Simulation summary

NaNiRuF₆ in P312 was studied in r²SCAN+rVV10, where its formation energy per atom equals -2.23 eV/atom.